Computed values

Within DFT-PBEsol, a neutral Sn-on-In antisite in SnIn₂Br₂I₂ (P1̄, No. 2) (35-atom cell, from the pure elements) is found to have a defect formation enthalpy ΔH_f of 0.99 eV. A neutral W vacancy defect in WCoCa₂O₆ (P2₁/c, No. 14) (40-atom cell, from the pure elements) was studied in DFT-PBEsol (remark: doubtful), where its defect formation enthalpy ΔH_f equals 7.06 eV. Within DFT-HSE06, a neutral Mo-on-Al antisite (site 4 of 4) in Al₄Ag₂MoNb (Pmm2, No. 25) (32-atom cell, from the pure elements) (remark: doubtful: it includes the strain energy of another functional's geometry) is found to have a defect formation enthalpy ΔH_f of 0.33 eV. Within DFT-HSE06, a neutral Sr vacancy defect in SrBaSi (F4̄3m, No. 216) (24-atom cell, from the pure elements) (remark: doubtful: it includes the strain energy of another functional's geometry) is found to have a defect formation enthalpy ΔH_f of 2.13 eV. Within SevenNet-l3i5 (machine-learned potential), a neutral Co vacancy defect (site 1 of 4) in Co₈NbTi₃ (Cm, No. 8) (36-atom cell, from the pure elements) is found to have a defect formation enthalpy ΔH_f of 1.31 eV. Within r²SCAN+SOC, the neutral H interstitial in PtPdSb₂ (P3̄m1, No. 164) (36-atom cell, from the pure elements) (remark: doubtful: it includes the strain energy of another functional's geometry) is found to have a defect formation enthalpy ΔH_f of 1.11 eV. Within r²SCAN+D3(BJ), a neutral P-on-As antisite (site 3 of 4) in InGa5P2As4 (Pmm2) (24-atom cell, from the pure elements) (remark: doubtful: it includes the strain energy of another functional's geometry) is found to have a defect formation enthalpy ΔH_f of -0.07 eV. A neutral Hf vacancy in La2Hf3O9 (I23) (28-atom cell, from the pure elements) was studied in r²SCAN+rVV10, where its defect formation enthalpy ΔH_f equals 15.63 eV.